Within evGW0@r2SCAN, MgSc$_2$GeO$_6$ [R3] is found to have a theoretical smallest direct gap of 7.216 eV.
In$_3$VNi$_2$Se$_6$ [P$\bar{6}$2m] was studied in HSE06 hybrid DFT, where its theoretical band gap equals 0.00 eV.
PtPb$_2$ [Fm$\bar{3}$m] was studied in PET-MAD-S 1.6 (machine-learned potential), where its bulk modulus equals 70 GPa.
Within SevenNet-0 (machine-learned potential), Lu$_4$Pd$_3$PtP$_4$ [Fmm2] is found to have a formation energy of -1.24 eV/atom.
ScCo [Pm$\bar{3}$m] was studied in r2SCAN+rVV10, where its net magnetic moment equals 0.13 μB/atom.
CsK$_2$Rb$_2$F$_5$ [C2/m] was studied in DFT-LDA (remark: doubtful: it includes the strain energy of another functional's geometry), where its formation energy equals -2.87 eV/atom.
Within r2SCANh, In5AlP3As3 [P3m1] is found to have a theoretical band gap of 1.27 eV.
CdHgTe$_2$ [I$\bar{4}$2d] was studied in DFT (PBEsol), where its elastic constant C44 equals 19.98 GPa, its Poisson's ratio (Hill average) equals 0.349, its longitudinal speed of sound in a polycrystal equals 2.963 km/s, its transverse speed of sound in a polycrystal equals 1.425 km/s and its elastic Debye temperature equals 146.7 K.